- CsAcTe2 in P63/mmc: HSE06 hybrid DFT calculated smallest direct gap 2.964 eV, shear modulus (Hill average) 12.92 GPa, Young's modulus (Hill average) 32.75 GPa, elastic constant C11 41.44 GPa, elastic constant C12 15.88 GPa, elastic constant C13 14.63 GPa